Cl on the Si site at the (111) twin boundary in MnP-type NiSi, 0.88 at/nm² of solute | RPBE (remark: not checked against measurements) | lowest segregation energy relative to the same kind of site in bulk NiSi (negative if bound) -0.60 eV